Computed values

rhombohedral AuFe (space group R-3m) by PBEsol => volume 14.8 A^3/atom
1T-niobium diselenide, -1.5% (0001) biaxial strain, out-of-plane dimension fixed by LDA => calculated band gap 0.00 eV [observed: unstrained NbSe2 (trigonal prismatic polymorph): band gap 0 eV (a metal, no gap)]
AlSb (space group F-43m) by LDA => calculated band gap 1.12 eV [observed: band gap 1.6 eV (sphalerite, 298 K)]
rhombohedral BaFe2TiO6 (space group R3), +2% axial strain in the [0001] direction by SCAN => net spin moment 0.00 μB per atom
tetragonal Ba2TiRuO6 (space group P4/mmm) by LDA => lowest ω_opt(Γ) (< 0 if imaginary) 107.5 1/cm
B2 CoGa (space group Pm-3m) by WC => electronic DOS in a window of about ±0.2 eV centered on the Fermi energy 0.636 states/eV per atom, mean magnitude of the group velocity on the Fermi surface 2.662 10⁵ m/s
orthorhombic NbMo3Se8 (space group Pmm2), +3% axial strain along [001] at fixed cross-section by GFN1-xTB (tight binding) (remark: doubtful: it relaxed to a cell whose proportions differ from the given one's by over 8%) => electronic DOS in a window of about ±0.4 eV centered on the Fermi energy 0.328 states/eV per atom, energy difference ΔE with respect to the unstrained lattice 6.378 meV atom⁻¹, σ (uniaxial, tension positive) 3.345 GPa
MnFe3N (space group P4/mmm), +2.25% shear strain between [001] and [110] by PBEsol => net spin moment 1.67 μB per atom
tetragonal SrPbTi2O6 (space group I4mm) by PBE => volume 12.9 A^3/atom
monoclinic MnSiCO (space group Cm), (001) in-plane biaxial strain of -0.75% by revTPSS => net spin moment 0.00 μB per atom
trigonal AlScO3 (space group P3m1), under 4.5 GPa pressure by PBEsol => calculated band gap 3.75 eV
tetragonal ordered BaHf0.5Zr0.25Ti0.25O3 (space group I4mm) by HSE06 => calculated smallest direct gap 4.205 eV
rhombohedral AuAlSTe (space group R3m) by optB86b-vdW => calculated band gap 0.00 eV
Sn2GeSi3N8 (space group Pm), +1.5% shear strain between [010] and [100] by PBE => energy difference ΔE with respect to the unstrained lattice 0.419 meV atom⁻¹, shearing stress 0.683 GPa
rhombohedral Y2Sc3N5 (space group R-3m), (0001) in-plane biaxial strain of -4.5% by r2SCAN => energy difference ΔE with respect to the unstrained lattice 78.05 meV atom⁻¹, mean biaxial stress (tension positive) -23.06 GPa
cubic HfMoCo4 (space group F-43m), constrained to the TiMoCo4 lattice by PBEsol => electronic DOS in a window of about ±0.2 eV centered on the Fermi energy 1.505 states/eV per atom
rhombohedral Li2PNbS6 (space group R3) by PBE+D3(BJ) (remark: doubtful) => harmonic mean of the directional hole effective masses 1.033 m_e
PbGe2C (space group P-6m2) by AM05 => electronic DOS in a window of about ±0.2 eV centered on the Fermi energy 0.111 states/eV per atom
TlGaSSe, nanosheet by PBEsol+D3(BJ) (remark: doubtful) => ionization potential 5.64 eV
cubic Rb2TeBrF6 (space group Fm-3m), constrained to the Cs2TeBrF6 lattice by PBEsol => electronic DOS in a window of about ±0.2 eV centered on the Fermi energy 0.403 states/eV per atom
hexagonal Ta4C3Si (space group P6_3/mmc) by revPBE => electronic DOS in a window of about ±0.4 eV centered on the Fermi energy 0.362 states/eV per atom
monoclinic TiPtSe4 (space group P2/m) by PBE+D3(BJ) => volume 20.7 A^3/atom
In3Al3N5P (space group P3m1), +1.5% biaxial strain in the (0001) plane by optB88-vdW => calculated band gap 0.00 eV
monoclinic ordered HfSnS3.5Te0.5 (space group Cm) by PBEsol => formation enthalpy -0.87 eV per atom